Calculated properties

At the r²SCAN level, the Sc₅Hf₂Ta₃Os₁₀(1 1 8) surface (I4/mmm) shows a surface energy of 3.0 J/m².